Computed values

Compound & Method & Remark & Result \\
\hline
N2(a) → 2 N(a) over Mo(111) & harmonic transition-state theory on optB88-vdW//rev-vdW-DF2 & the same calculation in rev-vdW-DF2 missed its lab check on barriers & base-10 logarithm of the forward reaction rate constant in s⁻¹ at 200 °C 11.7; base-10 logarithm of the forward reaction rate constant in s⁻¹ at 300 °C 11.9; base-10 logarithm of the forward reaction rate constant in s⁻¹ at 400 °C 12.1; log10(k_rev/s⁻¹) at 300 °C, per site at unit coverages -3.7; log10 of the reaction probability per gas-surface collision at 300 °C 0.0 \\
decomposition of surface-bound CH2 to surface-bound CH and hydrogen adatom on Ru(10-11) & harmonic transition-state theory on rev-vdW-DF2 & this method missed its lab check on barriers & base-10 logarithm of the forward reaction rate constant in s⁻¹ at 200 °C 12.5; base-10 logarithm of the forward reaction rate constant in s⁻¹ at 300 °C 12.6; base-10 logarithm of the forward reaction rate constant in s⁻¹ at 400 °C 12.7; log10(k_rev/s⁻¹) at 300 °C, per site at unit coverages 4.1 \\
the reaction AlCpCl* → Al(Cp)* + Cl* on Al-terminated γ-TiAl(110) & harmonic transition-state theory on r2SCAN+rVV10//rev-vdW-DF2 & the same calculation in rev-vdW-DF2 missed its lab check on barriers; the slab's lower magnetic state isn't used & base-10 logarithm of the forward reaction rate constant in s⁻¹ at 200 °C 9.4; base-10 logarithm of the forward reaction rate constant in s⁻¹ at 300 °C 10.0; base-10 logarithm of the forward reaction rate constant in s⁻¹ at 400 °C 10.4; log10(k_rev/s⁻¹) at 300 °C, per site at unit coverages 11.4 \\
reaction TaCl5* + AlCl3* → AlCl4* + TaCl4* on the Al-terminated Al3Ta(110) surface & harmonic transition-state theory on rev-vdW-DF2 & this method missed its lab check on barriers; close to its periodic image, so may depend on the cell's size; the barrier may be too low, as DFT didn't follow the whole path & log10 of the site-normalized forward rate constant in s⁻¹ at unit coverages, 200 °C 5.4; log10 of the site-normalized forward rate constant in s⁻¹ at unit coverages, 300 °C 6.6; log10 of the site-normalized forward rate constant in s⁻¹ at unit coverages, 400 °C 7.4 \\